Computed values

When a surface Zn atom (bonded to 3 O, and to O of the adsorbate; 1.6 Å below the adsorbate-free surface's top heavy atom) beside reacted HCOOH (split into CHO2 (on In and Zn) and H (on O)) on bare amorphous InGaZnO4 (coverage 0.86 per nm²) is calculated with r²SCAN ΔSCF on r²SCAN+rVV10 geometries (remark: its lab check passed, but had no case like this; one small patch, and a learned potential made the glass; other products may be lower), the core-level Zn 2p3/2 binding-energy shift (relative to the substrate's own line) is 0.48 eV, the initial-state part of the Zn 2p3/2 shift (relative to the substrate's own line) is 0.22 eV and the final-state (screening) part of the Zn 2p3/2 shift (relative to the substrate's own line) is 0.26 eV.
When Ce-substituted Pca2₁ Hf0.5Zr0.5O2, 6.25% of cation sites (ε = +1% (biaxial), (001) film, Hf15Zr15Ce2O64 SQS supercell, uniform P reversal, oxygen moving across the cation planes via a Pbcm structure) is calculated with DFT-PBEsol (remark: the same calculation in r2SCAN+rVV10 missed its lab check; real films switch at far lower fields), the intrinsic coercive field from the path's steepest slope (forward) is 15.4 MV/cm and the intrinsic coercive field from the path's steepest slope (backward) is 15.4 MV/cm.